Simulation summary

DFT (r2SCAN) predicts that sigma-phase Ta2Al has a cohesive energy E_coh of 6.77 eV/atom. diffusion Monte Carlo predicts that farringtonite (Mg3(PO4)2) (geometry optimized with r2SCAN) has a cohesive energy E_coh of 5.49 eV/atom. DFT (r2SCAN) predicts that B2 YMg has a cohesive energy E_coh of 3.04 eV/atom. r2SCAN+rVV10 gives Cs2HgCl4 in Pnma, orthorhombic a cohesive energy E_coh of 2.81 eV/atom. r2SCAN+rVV10 gives Cr23C6 in Fm-3m a cohesive energy E_coh of 4.50 eV/atom. When Cr23C6 (Fm-3m) is measured, the cohesive energy is 5.02 eV per atom (cubic, atomization energy from thermochemical data at 298 K). DFT (r2SCAN) gives LaB6 in Pm-3m, cubic a cohesive energy E_coh of 6.47 eV/atom. When it is measured, the cohesive energy is 6.249 eV per atom (atomisation enthalpy at 298 K, laser-induced fluorescence). r2SCAN+rVV10 gives ThOSe in P4/nmm, tetragonal a cohesive energy E_coh of 7.24 eV/atom. r2SCAN+rVV10 predicts that MnAl2O4 spinel has a cohesive energy E_coh of 6.17 eV/atom. DFT (r2SCAN) gives CeB4 in P4/mbm, tetragonal a cohesive energy E_coh of 6.40 eV/atom. DFT (r2SCAN) predicts that half-Heusler YNiSb has a cohesive energy E_coh of 4.76 eV/atom. DFT (r2SCAN) predicts that Heusler Pd2HfAl in Fm-3m has a cohesive energy E_coh of 5.37 eV/atom. DFT (r2SCAN) gives Heusler Co2TiAl in Fm-3m a cohesive energy E_coh of 5.04 eV/atom. DFT (r2SCAN) gives Mg3Al2Si3O12 in Ia-3d, cubic a cohesive energy E_coh of 6.12 eV/atom. DFT (r2SCAN) predicts that Mg4Nb2O9 in P-3c1, trigonal has a cohesive energy E_coh of 6.02 eV/atom. RPA gives rock-salt ZrC in Fm-3m (on the r2SCAN structure) a cohesive energy E_coh of 7.52 eV/atom. Experiment gives it a cohesive energy of 1530 kJ/mol (B1). r2SCAN+rVV10 gives Ruddlesden-Popper Sr2TiO4 a cohesive energy E_coh of 6.30 eV/atom. DFT (r2SCAN) gives LaOBr in P4/nmm, tetragonal a cohesive energy E_coh of 5.99 eV/atom. r2SCAN+rVV10 gives antifluorite Na2Se a cohesive energy E_coh of 2.91 eV/atom. In experiments on it, the cohesive energy is 2.72 eV per atom (heats of formation). r2SCAN+rVV10 gives akimotoite (MgSiO3) in R-3, rhombohedral a cohesive energy E_coh of 6.06 eV/atom. AFQMC predicts that rock-salt SrO in Fm-3m (on the r2SCAN structure) has a cohesive energy E_coh of 5.21 eV/atom. In experiments on SrO (Fm-3m), the cohesive energy is 5.2 eV per atom (atomization enthalpy at 298 K, from measured heats, thermochemical cycle). DFT (r2SCAN) gives cubic Rb2SnBr6 a cohesive energy E_coh of 2.81 eV/atom. RPA predicts that double perovskite Ca3WO6 (geometry optimized with r2SCAN) has a cohesive energy E_coh of 5.79 eV/atom. r2SCAN+rVV10 gives Y3Sc2Al3O12 garnet a cohesive energy E_coh of 7.11 eV/atom. DFT (r2SCAN) predicts that beta-CdTeO3 has a cohesive energy E_coh of 3.61 eV/atom. DFT (r2SCAN) predicts that Tl4Nb2S11 in P-1, triclinic has a cohesive energy E_coh of 3.81 eV/atom. diffusion Monte Carlo gives ICl in P2_1/c, monoclinic (lattice parameters and atomic positions from r2SCAN+rVV10) a cohesive energy E_coh of 1.48 eV/atom. DFT (r2SCAN) gives Pb4V2O4(Se2O5)(SeO3)4 in Fdd2 a cohesive energy E_coh of 4.23 eV/atom. r2SCAN+rVV10 gives LiF a cohesive energy E_coh of 4.46 eV/atom. In the lab, it shows a cohesive energy of 204 kcal/mol (six-coordinate structure). DFT (r2SCAN) gives KAg2SbS4 in I-42m, tetragonal a cohesive energy E_coh of 3.11 eV/atom. DFT (r2SCAN) predicts that YMnO3 in P6_3cm, hexagonal has a cohesive energy E_coh of 6.21 eV/atom. DFT (r2SCAN) predicts that MnGa4 in Im-3m has a cohesive energy E_coh of 3.06 eV/atom. DFT (r2SCAN) predicts that ScAg2 in I4/mmm, tetragonal has a cohesive energy E_coh of 3.55 eV/atom.